Simulation summary

Calculations on ordered Pd<sub>2</sub>Ge<sub>0.5</sub>Si<sub>0.5</sub> [#12] with PBE yield a mean distance between the Pd site and its first-shell neighbors of 2.862 Å.